With PBEsol, we obtain for SnSiO4 (P21) a volume of 14.7 Å³ per atom.
Calculations on Al2CoRu (P4/mmm, no. 123) (+4.5% shear strain between [110] and [001]) with PBEsol (remark: without LO-TO splitting) yield a highest zone-center phonon of 392 cm⁻¹.
Calculations on an isolated sheet of Al4SSe2Te with PBEsol yield a hole mass (harmonic mean over directions) of 0.233 m_e.
Calculations on Ge11Sn (P3m1, no. 156) with GFN1-xTB (tight binding) yield a volume of 24.9 Å³ per atom.
Calculations on N3Sc2Y (C2/m, no. 12) (C2/m order with 44% unlike pairs) with PET-OMAD-S+D3(BJ) (machine-learned potential) yield a formation energy of -2.11 eV per atom.
Calculations on Hf4Se7Te (Pm, no. 6) (+1% biaxial strain in the (001) plane) with PBE+D3(BJ) yield a lattice constant a of 6.512 Å, a lattice constant b of 3.770 Å, a lattice constant c of 12.33 Å, a density of 7.651 g/cm³, a mean distance to the nearest neighbour of 2.685 Å and a shortest distance from Se to its first shell of neighbours of 2.650 Å.
Calculations on HfZrSnS6 (P3m1) with LAK yield a calculated smallest direct gap of 2.102 eV.
Calculations on CKPTi2 (P4mm, no. 99) with PBEsol yield a volume of 21.5 Å³ per atom.
Calculations on LaO8ScTa2 (P2, no. 3) (on the lattice of YScTa2O8) with PBEsol yield a mean distance to the nearest neighbour of 1.958 Å and a mean distance from the La site to its 6 nearest neighbours of 2.341 Å.
Calculations on AlGaB2As4 (P-42m) with WC yield a formation energy of 0.00 eV per atom.
Calculations on an isolated sheet of SSeW with LAK yield an electron effective mass of 0.32 electron masses.
With PBEsol, we obtain for IrMnNbNi (Pmm2, no. 25) (+1% uniaxial strain along [100]) a volume of 13.5 Å³ per atom.
With WC, we obtain for lead zirconate titanate 50/50 (P4/mmm, no. 123) a calculated band gap of 1.64 eV.
Calculations on CoMnSc (Amm2, no. 38) (+1% biaxial strain in the (100) plane) with MACE-MPA-0 (machine-learned potential) yield a volume of 14.1 Å³ per atom.
Calculations on Sr2LaNbO6 (I4/m) with PBEsol yield a volume of 14.9 Å³ per atom.
With PBEsol, we obtain for Y3Sc2InN6 (Cm) a volume of 13.0 Å³ per atom.